Task: estimate the PBE0 result for As2Se2IBr (space group Pm, monoclinic) (remark: doubtful: it includes the strain energy of another functional's geometry).
Answer: energy of mixing from AsSeBr and AsSeI in the P21/m structure 0.797 meV/atom

Task: estimate the DFT-LDA result for As4Se4I3Br (space group Cm, monoclinic) (remark: doubtful: it includes the strain energy of another functional's geometry).
Answer: energy of mixing from AsSeBr and AsSeI in the P21/m structure 1.706 meV/atom